Computed values

Calculations on a Cl atom (bonded to 2 Hf of the surface) of reacted BCl3 (split into BCl2 (on Hf and O) and Cl (on Hf)) on pristine (001) facet of m-HfO2 (surface concentration Γ = 0.95 nm⁻²) with r²SCAN+rVV10 (remark: the surface is metastable, as it has a lower form; other products may be lower) yield a minimum Cl–Hf bond distance to the substrate of 2.57 Å, a maximum bond length r_max(Cl–Hf_surf) of 2.59 Å and a height h above the top non-H atom of the adsorbate-free slab of 0.9 Å.